Relaxed structures from a DFT study of these cases:
- a 2-atom Nb cluster on bare tetragonal W2N(001), of the β-Mo2N type
- a single Nb adatom on bare tetragonal W2N(001), of the β-Mo2N type
- a 3-atom Nb cluster on bare tetragonal W2N(001), of the β-Mo2N type
- a 4-atom Nb cluster on bare tetragonal W2N(001), of the β-Mo2N type
- a 5-atom Nb cluster on bare tetragonal W2N(001), of the β-Mo2N type
- a 6-atom Nb cluster on bare tetragonal W2N(001), of the β-Mo2N type

They can include metastable forms and reference structures, such as a clean host or a free molecule. Learned potentials proposed many of the starting structures, and made any amorphous part.

A slab (N32Nb6W64), relaxed in PBEsol with the first 48 atoms held:
102
Lattice="12.1025 0 0 0 12.1025 0 0 0 24.8" pbc="T T F"
W 3.026 0 2
W 9.077 0 2
W 0 3.026 2
W 6.051 3.026 2
W 3.026 6.051 2
W 9.077 6.051 2
W 0 9.077 2
W 6.051 9.077 2
N 4.538 1.513 2.143
N 10.59 1.513 2.143
N 1.513 4.538 2.143
N 7.564 4.538 2.143
N 4.538 7.564 2.143
N 10.59 7.564 2.143
N 1.513 10.59 2.143
N 7.564 10.59 2.143
W 0 0 2.286
W 6.051 0 2.286
W 3.026 3.026 2.286
W 9.077 3.026 2.286
W 0 6.051 2.286
W 6.051 6.051 2.286
W 3.026 9.077 2.286
W 9.077 9.077 2.286
W 1.513 1.513 3.96
W 7.564 1.513 3.96
W 4.538 4.538 3.96
W 10.59 4.538 3.96
W 1.513 7.564 3.96
W 7.564 7.564 3.96
W 4.538 10.59 3.96
W 10.59 10.59 3.96
N 3.026 0 4.103
N 9.077 0 4.103
N 0 3.026 4.103
N 6.051 3.026 4.103
N 3.026 6.051 4.103
N 9.077 6.051 4.103
N 0 9.077 4.103
N 6.051 9.077 4.103
W 4.538 1.513 4.246
W 10.59 1.513 4.246
W 1.513 4.538 4.246
W 7.564 4.538 4.246
W 4.538 7.564 4.246
W 10.59 7.564 4.246
W 1.513 10.59 4.246
W 7.564 10.59 4.246
W 2.991 3.06 5.863
W 6.105 12.049 5.926
N 7.564 7.566 6.044
N 10.588 10.59 6.044
N 1.527 1.517 6.097
N 7.559 1.505 6.076
W 9.088 3.041 6.098
N 4.534 4.525 6.097
N 10.593 4.538 6.053
W 6.058 6.06 6.1
W 12.031 6.123 6.058
N 1.514 7.561 6.053
W 3.011 9.066 6.098
W 9.092 9.062 6.089
N 4.546 10.595 6.076
W 12.094 12.096 6.099
W 9.081 0.024 6.314
W 12.025 2.935 6.31
W 6.176 3.125 6.294
W 3.116 6.128 6.31
W 9.09 6.084 6.314
W 6.027 9.072 6.314
W 12.069 9.063 6.314
W 2.927 11.978 6.294
W 4.52 1.531 7.934
N 3.022 3.029 7.908
N 6.089 12.064 7.946
W 1.484 4.567 8.025
W 7.582 7.617 8.036
W 10.563 7.59 7.973
W 7.587 10.567 7.987
W 10.536 10.571 8.036
W 7.558 1.63 8.149
W 10.627 1.561 8.069
W 7.55 4.506 8.06
W 10.667 4.501 8.093
W 1.55 7.486 8.094
W 4.49 7.526 8.069
W 1.545 10.604 8.06
W 4.421 10.595 8.149
W 1.449 1.376 8.2
W 4.675 4.602 8.2
N 12.007 6.146 8.191
N 9.104 3.06 8.275
N 6.148 6.136 8.264
N 2.991 9.049 8.275
N 9.077 9.076 8.349
N 12.018 12.005 8.263
Nb 0.259 3.1 9.807
Nb 2.95 5.791 9.807
Nb 3.31 0.345 9.89
Nb 5.705 2.741 9.89
Nb 6.027 0.024 9.958
Nb 2.982 3.069 9.988

A slab (N32Nb6W64), relaxed in PBEsol with the first 48 atoms held:
102
Lattice="12.1025 0 0 0 12.1025 0 0 0 24.8" pbc="T T F"
W 3.026 0 2
W 9.077 0 2
W 0 3.026 2
W 6.051 3.026 2
W 3.026 6.051 2
W 9.077 6.051 2
W 0 9.077 2
W 6.051 9.077 2
N 4.538 1.513 2.143
N 10.59 1.513 2.143
N 1.513 4.538 2.143
N 7.564 4.538 2.143
N 4.538 7.564 2.143
N 10.59 7.564 2.143
N 1.513 10.59 2.143
N 7.564 10.59 2.143
W 0 0 2.286
W 6.051 0 2.286
W 3.026 3.026 2.286
W 9.077 3.026 2.286
W 0 6.051 2.286
W 6.051 6.051 2.286
W 3.026 9.077 2.286
W 9.077 9.077 2.286
W 1.513 1.513 3.96
W 7.564 1.513 3.96
W 4.538 4.538 3.96
W 10.59 4.538 3.96
W 1.513 7.564 3.96
W 7.564 7.564 3.96
W 4.538 10.59 3.96
W 10.59 10.59 3.96
N 3.026 0 4.103
N 9.077 0 4.103
N 0 3.026 4.103
N 6.051 3.026 4.103
N 3.026 6.051 4.103
N 9.077 6.051 4.103
N 0 9.077 4.103
N 6.051 9.077 4.103
W 4.538 1.513 4.246
W 10.59 1.513 4.246
W 1.513 4.538 4.246
W 7.564 4.538 4.246
W 4.538 7.564 4.246
W 10.59 7.564 4.246
W 1.513 10.59 4.246
W 7.564 10.59 4.246
W 3.05 3.002 5.927
W 12.067 6.088 5.927
N 7.558 1.512 6.047
N 7.573 7.56 6.048
N 4.543 10.581 6.048
N 10.594 10.596 6.044
N 1.512 1.535 6.08
W 9.07 3.053 6.131
N 4.527 4.537 6.077
N 10.604 4.544 6.083
W 6.056 6.035 6.133
N 1.517 7.548 6.078
W 3.045 9.081 6.084
W 9.068 9.096 6.085
W 6.078 12.043 6.078
W 0.005 12.098 6.071
W 11.999 2.942 6.333
W 6.112 3.088 6.3
W 9.047 6.019 6.314
W 3.117 6.145 6.317
W 0.018 9.078 6.299
W 6.09 9.087 6.319
W 3.014 12.078 6.323
W 9.044 12.07 6.305
N 12.086 6.03 7.938
W 7.549 1.522 8.038
N 3.08 3.066 7.951
W 7.546 4.531 8.001
W 4.525 7.568 8.046
W 7.598 7.571 8.037
W 10.591 7.57 7.997
W 10.576 10.505 8.037
W 7.594 10.585 7.981
W 4.534 1.496 8.05
W 10.576 1.497 8.052
W 10.533 4.441 8.148
W 1.542 10.596 8.052
W 4.529 10.699 8.104
W 1.426 1.426 8.171
W 1.528 4.556 8.153
W 4.59 4.666 8.151
W 1.573 7.582 8.16
N 3.075 9.105 8.236
N 11.998 12.024 8.206
N 6.152 6.101 8.345
N 9.064 9.062 8.327
N 6.139 12.068 8.255
N 8.979 3.003 8.352
Nb 2.97 0.082 9.742
Nb 0.034 2.995 9.825
Nb 3.011 6.066 9.925
Nb 3.15 2.973 9.994
Nb 12.039 6.151 9.98
Nb 1.515 4.57 11.169

A slab (N32Nb6W64), relaxed in PBEsol with the first 48 atoms held:
102
Lattice="12.1025 0 0 0 12.1025 0 0 0 24.8" pbc="T T F"
W 3.026 0 2
W 9.077 0 2
W 0 3.026 2
W 6.051 3.026 2
W 3.026 6.051 2
W 9.077 6.051 2
W 0 9.077 2
W 6.051 9.077 2
N 4.538 1.513 2.143
N 10.59 1.513 2.143
N 1.513 4.538 2.143
N 7.564 4.538 2.143
N 4.538 7.564 2.143
N 10.59 7.564 2.143
N 1.513 10.59 2.143
N 7.564 10.59 2.143
W 0 0 2.286
W 6.051 0 2.286
W 3.026 3.026 2.286
W 9.077 3.026 2.286
W 0 6.051 2.286
W 6.051 6.051 2.286
W 3.026 9.077 2.286
W 9.077 9.077 2.286
W 1.513 1.513 3.96
W 7.564 1.513 3.96
W 4.538 4.538 3.96
W 10.59 4.538 3.96
W 1.513 7.564 3.96
W 7.564 7.564 3.96
W 4.538 10.59 3.96
W 10.59 10.59 3.96
N 3.026 0 4.103
N 9.077 0 4.103
N 0 3.026 4.103
N 6.051 3.026 4.103
N 3.026 6.051 4.103
N 9.077 6.051 4.103
N 0 9.077 4.103
N 6.051 9.077 4.103
W 4.538 1.513 4.246
W 10.59 1.513 4.246
W 1.513 4.538 4.246
W 7.564 4.538 4.246
W 4.538 7.564 4.246
W 10.59 7.564 4.246
W 1.513 10.59 4.246
W 7.564 10.59 4.246
W 2.974 3.043 5.958
N 7.567 7.552 6.048
W 3.063 9.034 6.011
N 4.564 10.599 6.029
N 1.498 1.513 6.085
N 7.561 1.514 6.059
W 9.036 3.078 6.078
N 4.521 4.529 6.082
N 10.594 4.552 6.051
W 6.047 6.051 6.131
W 12.098 6.075 6.121
N 1.531 7.568 6.068
W 9.116 9.051 6.071
N 10.585 10.579 6.084
W 0 12.095 6.077
W 6.098 12.088 6.245
W 9.108 0.045 6.328
W 12.087 2.997 6.316
W 6.123 3.094 6.311
W 3.03 6.042 6.327
W 9.089 6.07 6.323
W 12.021 8.996 6.298
W 6.038 9.056 6.3
W 2.987 12.069 6.28
W 4.503 1.542 7.934
W 1.528 10.489 7.891
W 7.622 10.507 7.926
W 10.569 1.558 7.978
N 2.921 3.008 7.983
W 1.487 4.517 7.996
W 7.531 4.521 8.032
W 10.636 4.584 8.04
W 4.519 7.552 7.985
W 7.55 7.579 8.043
W 10.556 7.601 7.99
W 4.681 4.585 8.141
W 1.417 7.45 8.086
N 2.981 8.953 8.111
W 4.532 10.566 8.101
W 10.717 10.736 8.135
W 1.438 1.328 8.202
W 7.657 1.683 8.167
N 9.162 3.135 8.315
N 6.099 6.109 8.345
N 9.163 9.098 8.271
N 12.047 6.047 8.39
N 11.508 0.382 9.149
Nb 6.21 11.905 9.657
Nb 3.283 0.181 10.039
Nb 5.627 2.615 10.004
Nb 2.898 2.868 9.999
N 7.213 1.451 10.109
Nb 3.088 9.687 10.066
Nb 0.74 11.377 10.125

A slab (N32Nb6W64, net moment 2 μB), relaxed in r2SCAN+rVV10 with the first 48 atoms held:
102
Lattice="12.1025 0 0 0 12.1025 0 0 0 24.8" pbc="T T F"
W 3.026 0 2
W 9.077 0 2
W 0 3.026 2
W 6.051 3.026 2
W 3.026 6.051 2
W 9.077 6.051 2
W 0 9.077 2
W 6.051 9.077 2
N 4.538 1.513 2.143
N 10.59 1.513 2.143
N 1.513 4.538 2.143
N 7.564 4.538 2.143
N 4.538 7.564 2.143
N 10.59 7.564 2.143
N 1.513 10.59 2.143
N 7.564 10.59 2.143
W 0 0 2.286
W 6.051 0 2.286
W 3.026 3.026 2.286
W 9.077 3.026 2.286
W 0 6.051 2.286
W 6.051 6.051 2.286
W 3.026 9.077 2.286
W 9.077 9.077 2.286
W 1.513 1.513 3.96
W 7.564 1.513 3.96
W 4.538 4.538 3.96
W 10.59 4.538 3.96
W 1.513 7.564 3.96
W 7.564 7.564 3.96
W 4.538 10.59 3.96
W 10.59 10.59 3.96
N 3.026 0 4.103
N 9.077 0 4.103
N 0 3.026 4.103
N 6.051 3.026 4.103
N 3.026 6.051 4.103
N 9.077 6.051 4.103
N 0 9.077 4.103
N 6.051 9.077 4.103
W 4.538 1.513 4.246
W 10.59 1.513 4.246
W 1.513 4.538 4.246
W 7.564 4.538 4.246
W 4.538 7.564 4.246
W 10.59 7.564 4.246
W 1.513 10.59 4.246
W 7.564 10.59 4.246
W 9.045 3.071 5.899
W -0.001 6.039 5.935
W 0.041 12.055 5.916
W 6.053 0.021 6.145
N 1.511 1.484 6.084
N 7.583 1.536 6.095
W 3.044 2.987 6.104
N 4.538 4.544 6.054
N 10.583 4.543 6.053
W 6.027 6.121 6.093
N 1.493 7.54 6.092
N 7.548 7.585 6.054
W 3.022 9.048 6.118
W 9.027 9.087 6.052
N 4.528 10.597 6.061
N 10.595 10.594 6.095
W 5.984 2.952 6.339
W 0.089 3.086 6.294
W 3.09 6.13 6.33
W 9.062 6.066 6.339
W 0.044 9.129 6.346
W 6.013 9.072 6.345
W 8.978 11.994 6.315
W 3.075 0.05 6.353
N 0.064 0.013 7.958
W 4.552 1.527 8.02
W 10.589 1.513 7.977
N 9.004 3.013 7.955
W 7.528 4.557 8.037
N 0.03 6.126 7.961
W 10.575 7.547 8.048
W 4.525 7.572 8.009
W 1.534 10.588 8.022
W 1.518 1.702 8.148
W 4.53 4.542 8.05
W 1.513 4.558 8.126
W 7.601 7.455 8.126
W 1.613 7.689 8.145
W 4.532 10.583 8.058
W 7.614 10.606 8.065
W 7.527 1.333 8.168
W 10.617 4.522 8.151
N 9.017 9.072 8.22
W 10.505 10.597 8.198
N 5.968 6.091 8.303
N 3.114 3.043 8.371
N 3.088 9.121 8.448
N 5.961 12.055 8.407
Nb 9.268 5.91 9.821
Nb 11.788 2.869 9.946
Nb 9.469 0.358 10.008
Nb 9.077 3.13 10.028
Nb 0.162 5.87 9.993
Nb 12.027 12.023 10.003

A slab (N32Nb6W64, net moment 0.5 μB), relaxed in RPBE with the first 48 atoms held:
102
Lattice="12.1025 0 0 0 12.1025 0 0 0 24.8" pbc="T T F"
W 3.026 0 2
W 9.077 0 2
W 0 3.026 2
W 6.051 3.026 2
W 3.026 6.051 2
W 9.077 6.051 2
W 0 9.077 2
W 6.051 9.077 2
N 4.538 1.513 2.143
N 10.59 1.513 2.143
N 1.513 4.538 2.143
N 7.564 4.538 2.143
N 4.538 7.564 2.143
N 10.59 7.564 2.143
N 1.513 10.59 2.143
N 7.564 10.59 2.143
W 0 0 2.286
W 6.051 0 2.286
W 3.026 3.026 2.286
W 9.077 3.026 2.286
W 0 6.051 2.286
W 6.051 6.051 2.286
W 3.026 9.077 2.286
W 9.077 9.077 2.286
W 1.513 1.513 3.96
W 7.564 1.513 3.96
W 4.538 4.538 3.96
W 10.59 4.538 3.96
W 1.513 7.564 3.96
W 7.564 7.564 3.96
W 4.538 10.59 3.96
W 10.59 10.59 3.96
N 3.026 0 4.103
N 9.077 0 4.103
N 0 3.026 4.103
N 6.051 3.026 4.103
N 3.026 6.051 4.103
N 9.077 6.051 4.103
N 0 9.077 4.103
N 6.051 9.077 4.103
W 4.538 1.513 4.246
W 10.59 1.513 4.246
W 1.513 4.538 4.246
W 7.564 4.538 4.246
W 4.538 7.564 4.246
W 10.59 7.564 4.246
W 1.513 10.59 4.246
W 7.564 10.59 4.246
W 9.047 3.057 5.985
W 0.002 6.047 6.021
W 0.034 12.066 5.996
N 1.514 1.49 6.139
N 4.537 4.542 6.112
N 10.585 4.541 6.088
N 1.498 7.548 6.145
N 7.545 7.581 6.121
N 4.531 10.597 6.122
W 6.054 0.014 6.222
N 7.577 1.531 6.151
W 3.042 2.998 6.181
W 6.031 6.111 6.174
W 3.022 9.059 6.184
W 9.025 9.09 6.175
N 10.594 10.592 6.152
W 0.072 3.068 6.334
W 3.064 0.044 6.42
W 5.998 2.967 6.409
W 3.079 6.116 6.397
W 9.069 6.064 6.378
W 0.026 9.115 6.413
W 6.023 9.076 6.416
W 8.989 12.006 6.374
N 0.054 0.005 8.071
W 4.549 1.524 8.118
W 10.59 1.516 8.107
N 8.993 3.015 8.073
W 4.531 4.544 8.142
W 7.551 4.592 8.144
N 0.036 6.121 8.083
W 4.534 7.575 8.109
W 1.534 10.587 8.118
W 1.506 1.69 8.245
W 10.607 4.51 8.22
W 7.629 7.471 8.216
W 10.572 7.521 8.162
W 1.615 7.687 8.233
W 4.525 10.578 8.157
W 7.591 10.61 8.163
W 7.528 1.337 8.262
W 1.481 4.54 8.25
W 10.492 10.592 8.281
N 5.979 6.096 8.441
N 9.019 9.076 8.411
N 3.111 3.044 8.501
N 5.962 12.053 8.544
N 3.087 9.114 8.596
Nb 9.37 5.85 10.04
Nb 11.772 2.929 10.128
Nb 0.159 5.904 10.147
Nb 12.084 12.079 10.141
Nb 9.533 0.373 10.198
Nb 9.053 3.103 10.175

A slab (N32Nb6W64, net moment 0.7 μB), relaxed in r2SCAN+rVV10 with the first 48 atoms held:
102
Lattice="12.1025 0 0 0 12.1025 0 0 0 24.8" pbc="T T F"
W 3.026 0 2
W 9.077 0 2
W 0 3.026 2
W 6.051 3.026 2
W 3.026 6.051 2
W 9.077 6.051 2
W 0 9.077 2
W 6.051 9.077 2
N 4.538 1.513 2.143
N 10.59 1.513 2.143
N 1.513 4.538 2.143
N 7.564 4.538 2.143
N 4.538 7.564 2.143
N 10.59 7.564 2.143
N 1.513 10.59 2.143
N 7.564 10.59 2.143
W 0 0 2.286
W 6.051 0 2.286
W 3.026 3.026 2.286
W 9.077 3.026 2.286
W 0 6.051 2.286
W 6.051 6.051 2.286
W 3.026 9.077 2.286
W 9.077 9.077 2.286
W 1.513 1.513 3.96
W 7.564 1.513 3.96
W 4.538 4.538 3.96
W 10.59 4.538 3.96
W 1.513 7.564 3.96
W 7.564 7.564 3.96
W 4.538 10.59 3.96
W 10.59 10.59 3.96
N 3.026 0 4.103
N 9.077 0 4.103
N 0 3.026 4.103
N 6.051 3.026 4.103
N 3.026 6.051 4.103
N 9.077 6.051 4.103
N 0 9.077 4.103
N 6.051 9.077 4.103
W 4.538 1.513 4.246
W 10.59 1.513 4.246
W 1.513 4.538 4.246
W 7.564 4.538 4.246
W 4.538 7.564 4.246
W 10.59 7.564 4.246
W 1.513 10.59 4.246
W 7.564 10.59 4.246
W 3.053 2.999 5.897
W 12.063 6.092 5.904
W 0.01 -0.001 6.048
N 10.596 10.609 6.046
N 1.51 1.545 6.095
N 7.558 1.512 6.052
W 9.074 3.058 6.14
N 4.517 4.531 6.083
N 10.611 4.546 6.088
W 6.057 6.026 6.134
N 1.511 7.538 6.086
N 7.575 7.559 6.053
W 3.035 9.081 6.077
W 9.067 9.11 6.085
N 4.544 10.574 6.053
W 6.083 12.035 6.068
W 6.127 3.098 6.317
W 9.033 6.014 6.333
W 3.133 6.163 6.344
W 0.005 9.071 6.313
W 6.102 9.095 6.336
W 3.009 12.069 6.332
W 9.029 12.057 6.324
W 11.979 2.922 6.362
N 3.064 3.064 7.939
N 12.087 6.015 7.929
W 7.545 1.531 8.047
W 7.547 4.528 8.014
W 4.534 7.597 8.049
W 7.595 7.566 8.047
W 10.589 7.56 8.008
W 10.564 10.473 8.046
W 1.539 10.604 8.044
W 7.586 10.587 7.991
W 4.519 1.498 8.052
W 10.585 1.479 8.059
W 4.513 10.727 8.12
W 1.465 1.431 8.211
W 10.531 4.426 8.162
W 1.52 4.548 8.183
W 4.611 4.679 8.164
W 1.564 7.6 8.179
N 3.078 9.115 8.247
N 11.994 12.014 8.182
N 6.138 12.074 8.26
N 8.976 2.999 8.389
N 6.159 6.107 8.385
N 9.051 9.048 8.357
Nb 2.975 0.115 9.82
Nb 0.062 3.015 9.861
Nb 3.203 3.016 10.016
Nb 3.007 6.088 9.95
Nb 12.049 6.203 9.988
Nb 1.53 4.59 11.23

A slab (N32Nb6W64, net moment 0.1 μB), relaxed in RPBE with the first 48 atoms held:
102
Lattice="12.1025 0 0 0 12.1025 0 0 0 24.8" pbc="T T F"
W 3.026 0 2
W 9.077 0 2
W 0 3.026 2
W 6.051 3.026 2
W 3.026 6.051 2
W 9.077 6.051 2
W 0 9.077 2
W 6.051 9.077 2
N 4.538 1.513 2.143
N 10.59 1.513 2.143
N 1.513 4.538 2.143
N 7.564 4.538 2.143
N 4.538 7.564 2.143
N 10.59 7.564 2.143
N 1.513 10.59 2.143
N 7.564 10.59 2.143
W 0 0 2.286
W 6.051 0 2.286
W 3.026 3.026 2.286
W 9.077 3.026 2.286
W 0 6.051 2.286
W 6.051 6.051 2.286
W 3.026 9.077 2.286
W 9.077 9.077 2.286
W 1.513 1.513 3.96
W 7.564 1.513 3.96
W 4.538 4.538 3.96
W 10.59 4.538 3.96
W 1.513 7.564 3.96
W 7.564 7.564 3.96
W 4.538 10.59 3.96
W 10.59 10.59 3.96
N 3.026 0 4.103
N 9.077 0 4.103
N 0 3.026 4.103
N 6.051 3.026 4.103
N 3.026 6.051 4.103
N 9.077 6.051 4.103
N 0 9.077 4.103
N 6.051 9.077 4.103
W 4.538 1.513 4.246
W 10.59 1.513 4.246
W 1.513 4.538 4.246
W 7.564 4.538 4.246
W 4.538 7.564 4.246
W 10.59 7.564 4.246
W 1.513 10.59 4.246
W 7.564 10.59 4.246
W 3.051 3.003 5.985
W 12.071 6.083 5.995
N 1.51 1.54 6.138
N 7.56 1.51 6.104
N 4.523 4.532 6.137
N 10.607 4.544 6.146
N 1.516 7.544 6.139
N 7.568 7.558 6.106
W 9.068 9.095 6.143
N 4.541 10.582 6.109
N 10.594 10.594 6.098
W 6.07 12.046 6.145
W 0.009 12.099 6.146
W 9.075 3.046 6.205
W 6.054 6.032 6.207
W 3.045 9.081 6.181
W 11.993 2.934 6.42
W 6.107 3.079 6.379
W 9.052 6.027 6.399
W 3.118 6.145 6.401
W 0.009 9.07 6.379
W 6.088 9.091 6.404
W 3.008 12.076 6.391
W 9.038 12.066 6.381
W 7.546 1.531 8.134
N 3.067 3.058 8.062
W 7.548 4.528 8.105
N 12.096 6.022 8.053
W 7.594 7.575 8.137
W 10.592 7.567 8.112
W 10.567 10.502 8.13
W 7.588 10.583 8.088
W 4.525 1.484 8.159
W 10.587 1.499 8.16
W 4.532 7.567 8.154
W 1.544 10.615 8.166
W 4.499 10.71 8.218
W 1.459 1.439 8.299
W 10.539 4.43 8.262
W 1.53 4.553 8.335
W 4.596 4.674 8.262
W 1.584 7.59 8.27
N 11.995 12.021 8.339
N 3.076 9.105 8.413
N 6.133 12.07 8.389
N 8.981 2.999 8.51
N 6.156 6.105 8.507
N 9.062 9.058 8.491
Nb 2.905 0.108 9.99
Nb 0.05 2.976 10.039
Nb 3.021 6.087 10.147
Nb 12.027 6.162 10.14
Nb 3.203 2.978 10.16
Nb 1.527 4.574 11.41
